Simulation summary

r²SCAN+rVV10 run on LiSO3F (No. 12) finished: net magnetic moment = 0.00 μB/atom
r²SCAN+rVV10 with HSE06 band edges run on TeO2(101) contacted by Cu(100), coincidence cell 2 (remark: this method failed a lab check: a barrier's change between two metals on one substrate) finished: electron barrier = 1.45 eV, hole barrier = 2.67 eV
r²SCAN+rVV10 run on AlB2(10-11) with a Li(110) overlayer, coincidence cell 2 finished: work of separation = 1.91 J/m², shortest distance across = 2.32 Å, contact potential = -1.20 eV
r²SCAN+rVV10 run on BiOBr/PtSTe van der Waals heterostructure finished: binding energy = 12.4 meV/Å², spacing = 3.66 Å, interface dipole = -0.0247 eV
r²SCAN+rVV10 run on Zr(10-10) with a Cu3Ge(001) overlayer finished: work of separation = 3.33 J/m², shortest distance across = 2.67 Å, contact potential = 0.858 eV
r²SCAN+rVV10 with HSE06 band edges run on rhombohedral CuAlO2(11-20)/TiS3(001) junction, coincidence cell 2 finished: valence offset (film less substrate) = -0.0929 eV, conduction offset (film less substrate) = 2.32 eV
r²SCAN+rVV10 run on CaGeN2(001) with an YZn(100) overlayer finished: shortest distance across = 2.21 Å, interface dipole = 0.581 eV
r²SCAN+rVV10 run on CdZnTe2(100) [zincblende (110)] with a Cu2MgSiS4(010) overlayer finished: work of separation = 0.491 J/m², shortest distance across = 2.63 Å, interface dipole = -0.00388 eV
r²SCAN+rVV10 run on Fm-3m AgBr(111) on F-43m InP(111)A, fit 4 finished: work of separation = 1.04 J/m², shortest distance across = 2.37 Å, interface dipole = 1.10 eV
r²SCAN+rVV10 run on ferroelectric orthorhombic HfO2(100) with a KBr(100) overlayer finished: work of separation = 0.372 J/m², shortest distance across = 2.75 Å, interface dipole = -1.31 eV
r²SCAN+rVV10 with HSE06 band edges run on Ag2SO4(011)/IrP3(110) junction finished: valence offset (film less substrate) = -2.36 eV, conduction offset (film less substrate) = 0.106 eV
r²SCAN+rVV10 with HSE06 band edges run on rhombohedral Al2O3(0001)/PbS(111) junction finished: valence offset (film less substrate) = -3.99 eV, conduction offset (film less substrate) = 3.76 eV
r²SCAN+rVV10 run on YF3(111) with an As2Te3(001) overlayer finished: work of separation = 0.366 J/m², shortest distance across = 2.82 Å, interface dipole = -0.424 eV
DFT-HSE06 run on Ba3Sn2S7 (P21/c) finished: calculated least direct gap = 3.33 eV, calculated band gap with spin-orbit coupling = 3.31 eV
r²SCAN+rVV10 run on MoO3(100) with a SrAgP(10-10) overlayer finished: work of separation = 0.557 J/m², shortest distance across = 2.22 Å, interface dipole = -2.90 eV
r²SCAN+rVV10 run on Ba2OTe(001) with a LiNbO2(0001) overlayer finished: work of separation = 0.848 J/m², shortest distance across = 2.55 Å, interface dipole = -1.41 eV
r²SCAN+rVV10 run on Si3Ge(210) [diamond structure (310)] with a RbYS2(10-14) overlayer finished: work of separation = 0.818 J/m², shortest distance across = 2.21 Å, interface dipole = -1.25 eV
r²SCAN+rVV10 run on YScO3(001) with an Au(110) overlayer (remark: this method failed a lab check: work of separation) finished: work of separation = 1.17 J/m²
r²SCAN+rVV10 run on Fm-3m Cu(100) on Pca21 ZrO2(110), fit 3 finished: shortest distance across = 1.96 Å, interface dipole = 1.27 eV
r²SCAN+rVV10 run on P6/mmm Li3N(10-10) on R-3c Al2O3(11-23) finished: work of separation = 2.47 J/m², shortest distance across = 1.81 Å, interface dipole = -0.772 eV
r²SCAN+rVV10 run on P63/mmc Dy(10-10) on P-3m1 SrMg2Sb2(10-11) finished: shortest distance across = 3.02 Å, interface dipole = 0.573 eV
a dielectric-dependent hybrid with spin–orbit coupling run on Ba0.5Ca0.5HfO3/KTaO3 heterojunction (substrate: BaTiO3(001)) (remark: this method failed a lab check: barrier for electrons) finished: electron barrier from the first layer into the second = -1.98 eV
HSE06 with spin–orbit coupling run on InGaAs (In content 12.5%)/In0.625Al0.125Ga0.25As0.375P0.625 heterojunction (substrate: In0.125Al0.875As(001)) finished: electron barrier from the first layer into the second = 0.138 eV, hole barrier from the first layer into the second = 0.275 eV, calculated first layer's gap = 1.02 eV, calculated second layer's gap = 1.44 eV
HSE06 with r²SCAN's spin-orbit shift run on BN/In2Se3-tet van der Waals heterostructure finished: calculated lower sheet's gap = 1.50 eV, calculated upper sheet's gap = 5.65 eV
r²SCAN+rVV10 run on R-3c AlF3(10-11) on P63/mmc BN(0001) finished: work of separation = 0.159 J/m², shortest distance across = 2.75 Å, interface dipole = 0.152 eV
r²SCAN+rVV10 run on Ge2Sb2Te5(0001) with a Nb6C5(110) overlayer (remark: this method failed a lab check: work of separation) finished: work of separation = 1.73 J/m²
a dielectric-dependent hybrid with spin–orbit coupling run on β-(Al0.75In0.25)2O3/β-Al0.75In0.25GaO3 heterojunction (substrate: β-(Al0.75In0.25)2O3(−201)) finished: electron barrier from the first layer into the second = -0.495 eV, calculated first layer's gap = 6.11 eV, calculated second layer's gap = 5.50 eV
r²SCAN+rVV10 run on P4/mmm MnAl(001) on Pm-3m TaIr3(100) finished: work of separation = 6.63 J/m², shortest distance across = 2.59 Å, contact potential = -0.659 eV
HSE06 with spin–orbit coupling run on AlGaAs (Al content 50%)/GaAsSb (Sb content 12.5%) heterojunction (substrate: GaAs0.875Sb0.125(001)) finished: electron barrier from the first layer into the second = -0.463 eV, hole barrier from the first layer into the second = -0.424 eV, calculated first layer's gap = 1.88 eV, calculated second layer's gap = 0.993 eV
r²SCAN+rVV10 with HSE06 band edges run on Na3As(0001)/InP(111)B junction finished: valence offset (film less substrate) = 0.793 eV, conduction offset (film less substrate) = 0.128 eV
r²SCAN+rVV10 with HSE06 band edges run on Ga2AsP(100) [zincblende (110)] contacted by Cu(111), coincidence cell 3 (remark: this method failed a lab check: a barrier's change between two metals on one substrate) finished: electron barrier = 1.04 eV, hole barrier = 0.719 eV
r²SCAN+rVV10 with HSE06 band edges run on Im-3m Ta(100) on P42/mnm ZnSb2O6(100) (remark: this method failed a lab check: a barrier's change between two metals on one substrate) finished: electron barrier = -0.329 eV, hole barrier = 3.14 eV